Simulation summary

orthorhombic TaNi3, crystal structure from r2SCAN, cell edges a, c, b in order of increasing length
functional: r2SCAN + SOC + Boltzmann transport with a constant mean free path
remark: not checked against measurements
relative resistivity change in a transverse magnetic field (orbital effect, averaged over three axes, B times mean free path of 100 T nm): 1.0 %
relative resistivity change in a transverse magnetic field (orbital effect, averaged over three axes, B times mean free path of 1000 T nm): 34 %
orbital magnetoresistance with field parallel to current (average of three axes, B times mean free path = 100 T nm): 0.26 %
orbital magnetoresistance with field parallel to current (average of three axes, B times mean free path = 1000 T nm): 5.7 %

diamond (carbon), point defect As_i
functional: r2SCAN with HSE06 band edges
remark: a lower state may be missing; a further charge may be stable
maximum stable charge state: 1 e
minimum stable charge q_min: 0.00 e

gaseous Rh(CO)4
functional: ωB97M-V//ωB97X-D3(BJ)
ground-state spin degeneracy 2S+1: 2

gaseous MoCpCl(CO)⁻, doublet, anion of: carbonylchloro(cyclopentadienyl)molybdenum
functional: ωB97X-D3(BJ)
Hirshfeld partial charge on molybdenum: 0.30 e
Hirshfeld charge on the Cp ligand: -0.38 e
Hirshfeld partial charge on chlorine: -0.46 e
CO ligand charge (Hirshfeld): -0.46 e
Mo Hirshfeld spin population: 0.89
Hirshfeld α − β electron population of the cyclopentadienyl ligand: 0.11